{"formula": "KRuF6", "sg": "R-3", "xc": "vdW-DF-cx", "computed band gap [eV]": 1.01}
{"formula": "Ga₂Al₃BN₆", "sg": "#146", "xc": "WC", "computed band gap [eV]": 3.40}